compound; space group; system; theory; remark; result
GeSb2Te4; -; two-dimensional crystal; HSE03; doubtful; valence band maximum below the vacuum level 5.17 eV
ZrO2; -; thin film exposing the (010) face, about 10 Å thick; r2SCAN; -; valence band maximum below the vacuum level 7.31 eV
α-cristobalite-like CO2; P4_12_12, No. 92; neutral Li_i defect, 24-atom cell; r2SCAN; -; largest displacement of a host atom 0.454 Å
ordered Hf0.75Zr0.25N; Pm-3m, No. 221; neutral Zr_Hf defect, 32-atom cell; PBE; -; "average nearest-neighbor outward relaxation at the defect site 0.037 Å; largest displacement of a host atom 0.037 Å"
ordered Cd0.75Zn0.25Se0.25Te0.75; R3m, No. 160; neutral Te_Zn defect, 32-atom cell, from the pure elements; PBEsol; -; formation energy 2.20 eV
CuCrBr4; P2/m; sheet, 2 layers; optB88-vdW; -; E_vac − E_F 5.47 eV
ordered MgSn0.5Si0.5O3; R3, No. 146; -; MACE-MPA-0 (machine-learned potential); -; "transverse sound velocity v_t of the polycrystalline aggregate 4.256 km/s; Debye temperature derived from elastic moduli 647.0 K"
TlBiSeTe; R3m; -; PET-MAD-S 1.6 (machine-learned potential); -; V/N 33.0 A^3/atom
TaPO5; C2/m; -; PBEsol; -; "ρ 5.390 g/cm^3; mean distance to the closest neighbouring atom 1.593 Å; lattice parameter along the a axis 8.811 Å; b-axis length 6.493 Å; unit-cell parameter c 6.476 Å; lattice angle β of the conventional cell 103.9 deg"
Sc2Ge2Te5; P-3m1, No. 164; neutral v_Te defect (next to 3 Sc), 36-atom cell, from the pure elements; SevenNet-0 (machine-learned potential); doubtful: it includes the strain energy of another functional's geometry; formation energy 2.09 eV
MnCo2(0001) surface; P-3m1, No. 164; 5.9 Å film; PBEsol; doubtful; E_vac − E_F 4.98 eV
ordered CrAs0.5Sb0.5; P-6m2, No. 187; -; PBE; -; "DOS near E_F (about ±0.2 eV) 0.647 states/eV per atom; average v_F 4.079 10⁵ m/s; spin polarisation near the Fermi level 32.07 %; maximum atom-resolved spin moment 2.739 μ_B"
La3YTa2Nb2O16; C2, No. 5; -; r2SCAN; -; CBM effective mass 2.81 m0
NbWMo; Fmm2; (010) surface, 9.0 Å film; LDA; -; DOS near E_F (about ±0.2 eV) 0.731 states/eV per atom
HfSnO4(100) surface; Cmmm, No. 65; 13.6 Å film; HSE06@PBE; -; computed VBM–CBM gap 3.15 eV
GaAlS3; C2/m; (001) surface, 20.6 Å film; HSE06@PBE; -; computed VBM–CBM gap 2.31 eV
MgC2; I4/mmm; -; PET-OMAD-S (machine-learned potential); -; V/N 12.0 A^3/atom
Ti2Pd3; Cmcm; (001) surface, 9.1 Å film; r2SCAN; -; E_vac − E_F 4.38 eV
ZrNi5; F-43m, No. 216; neutral v_Ni defect (6-fold site), 24-atom cell; LDA; doubtful; "DOS near E_F (about ±0.4 eV) 1.113 states/eV per atom; spin polarisation near the Fermi level -2.70 %; net magnetic moment of the simulation cell (spin only) 0.382 μ_B"
Co2Cu2Al(001) surface; I4/mmm, No. 139; 14.6 Å film; PBE; -; "DOS near E_F (about ±0.2 eV) 1.112 states/eV per atom; spin polarisation near the Fermi level -65.06 %; maximum atom-resolved spin moment 0.875 μ_B"
Sc5InN6; C2/m, No. 12; -; HSE03; -; computed minimum direct band gap 1.379 eV
GeBiTe2(11-20) surface; R-3m, No. 166; 4.1 Å film; PBEsol; -; γ_surf 0.28 J/m2
TaNbO3; Cm, No. 8; neutral v_O defect (next to 1 Nb and 2 Ta), 30-atom cell; PBEsol; -; "average nearest-neighbor outward relaxation at the defect site -0.052 Å; largest displacement of a host atom 0.068 Å"
Mo3ReS8; Cm, No. 8; -; r2SCAN+rVV10; doubtful; DOS near E_F (about ±0.4 eV) 0.342 states/eV per atom
Bi2Sb4Se6Te3; -; two-dimensional crystal; LDA; -; valence band maximum below the vacuum level 5.91 eV
ScIn3Ga4N8; P1; -; PET-MAD-S 1.6 (machine-learned potential); -; bulk modulus B 159 GPa
ordered Mo0.5W0.5Si2; Cmmm, No. 65; -; SCAN; doubtful; DOS near E_F (about ±0.2 eV) 0.064 states/eV per atom
ordered Ga0.5Al0.5Sb; R3m, No. 160; -; MACE-MPA-0+D3(BJ) (machine-learned potential); -; formation energy from the elements -0.10 eV per atom
Y3ScO6; R3, No. 146; -; HSE06; -; "computed maximum gap around the Fermi energy 6.178 eV; computed energy of the lowest unoccupied state relative to the highest occupied state 6.178 eV"
Ca2Si2As3Br3; Cm; -; PET-OMAD-S (machine-learned potential); -; formation energy from the elements -0.70 eV per atom
W2MoGe2Si4(010) surface; Imm2, No. 44; 14.7 Å film; PBE; -; E_vac − E_F 4.84 eV
SiP; -; neutral Si_P defect (site 1 of 3) in a sheet, 36-atom cell; HSE06@PBE; doubtful; E_vac − E_CBM 4.70 eV